(001)-oriented Ti2ZrO surface (space group Cmmm, no. 65) by DFT-r2SCAN → work function 3.68 eV